First-principles data

initially clean monoclinic HfO₂(1̄11) with 5.3 O per nm² each replaced by 2 Br, reaction O(surface) + 2 HBr(g) → 2 Br(surface) + H2O(g), periodic surface cell, 1.31 nm² in area by r2SCAN+rVV10 (remark: not checked against measurements; a rebuilt layer, which a real surface needn't reach) -> mean energy change of the reaction on going from zero to this coverage -0.97 eV, mean reaction energy between 3.1 nm⁻² and this coverage 0.23 eV